Computed values

According to LDA, AlGa4AsP2Sb2 (Cm) has an electron effective mass of 0.21 mₑ.
At the PBE level, TiPtSi (titanium platinum silicide) (F-43m) shows an electron effective mass of 0.53 mₑ.
According to PBE, Be3ZnSTeSe2 (Cm) has an electron effective mass of 0.30 mₑ.
According to revPBE, a sheet of Pt2TiS2Se4 has an electron effective mass of 0.90 mₑ.
According to PBEsol, Cd2Y2RbCsN4 (P222) has an electron effective mass of 0.28 mₑ.
At the LDA level, PbGeTi2O6 (I4mm) (remark: doubtful: it relaxed to a cell whose proportions differ from the given one's by over 8%) shows an electron effective mass of 0.97 mₑ.
At the r2SCAN level, LaY3Zr4O14 (lanthanum yttrium zirconium oxide) (R-3m) shows an electron effective mass of 0.78 mₑ.
At the r2SCAN level, ScInSi2O7 (C2) shows an electron effective mass of 0.54 mₑ.